a Mg2CdS3(010) slab (space group Fdd2) (terminated by MgCdS2 over S) was studied in r2SCAN, where its filled surface-state level above Ev equals 0.11 eV and its direction-averaged surface stress (tensile positive) equals 0.0 N/m.
Within r2SCAN+rVV10 with HSE06 band edges, Ho_Cd in CdZnTe2 (space group R3m) (in the growth that favours it most) is found to have a formation energy with the Fermi level at midgap of 1.17 eV.
Within r2SCAN, a Ba3CaPdO6(10-11) slab (space group R-3c) (terminated by O over BaCa, from the bulk band edges) is found to have a conduction band minimum below the vacuum level of 1.37 eV.
Within r2SCAN+rVV10 with HSE06 band edges, S_Se in tin selenohypodiphosphate (Sn2P2Se6) (space group P21/c) (site 4e at 0.1 0.19 0.94, in the growth that favours it most) (remark: further charges may be stable) is found to have a formation energy with the Fermi level at midgap of -0.06 eV.
H_i-As_Ga in cubic gallium(III) arsenide was studied in HSE06, where its binding energy Eb for Fermi level at the valence band maximum (positive = bound) equals 0.09 eV, its binding energy Eb for Fermi level in the middle of the gap (positive = bound) equals 1.25 eV, its binding energy Eb for Fermi level at the conduction band minimum (positive = bound) equals 1.03 eV and its binding energy Eb for neutral defects (positive = bound) equals 1.66 eV.
a TaMoO4(111) slab (space group Cmmm) (terminated by 2 O over TaMo, from the bulk band edges) was studied in HSE06, where its conduction band minimum below the vacuum level equals 3.79 eV.
The (100) surface of Cu3In3SiSe8 (space group P-4) (ending in half a plane of CuIn2 over 2 Se) was studied in r2SCAN+rVV10, where its surface energy γ equals 0.68 J/m².
Cd_Te in Cd3BeTe4 (space group I-42m) was studied in HSE06, where its double donor level (2+/+) above Ev equals 1.05 eV, its double donor level (2+/+) below Ec equals 1.01 eV, its donor level (+/0) above Ev equals 1.09 eV, its donor level (+/0) below Ec equals 0.98 eV, its acceptor level (0/-) above Ev equals 1.65 eV and its acceptor level (0/-) below Ec equals 0.41 eV.